Computed values

Task: estimate the RPBE on r²SCAN+rVV10 geometries result for a wurtzite Al₀.₆₇Sc₀.₃₃N(0001) capacitor with short-circuited W(110) electrodes (8 cation planes thick, ordered alloy with zigzag chains of the rarer cation, bcc W strained to fit the film, abrupt single-domain model, with 1/3 N removed for each outermost cation at its top interface) (remark: not checked against measurements; such voltages were far off in lab checks, mostly with the wrong sign).
Answer: built-in voltage Vbi (top minus bottom electron barrier, D = 0) -0.16 V

Q: What does LDA on r²SCAN+rVV10 geometries give for a shorted capacitor of polar (Pca21) Hf0.5Zr0.5O2 (001) between RuAl(110) electrodes (8 cation planes thick, ordered alloy, CsCl-type RuAl strained to fit the film, abrupt single-domain model, polarization counted from cubic fluorite, with 1/2 O added and 1/2 H added for each outermost cation at its top interface) (remark: not checked against measurements; such voltages were far off in lab checks, mostly with the wrong sign)?
A: The built-in voltage Vbi (top minus bottom electron barrier, D = 0) is 0.08 V.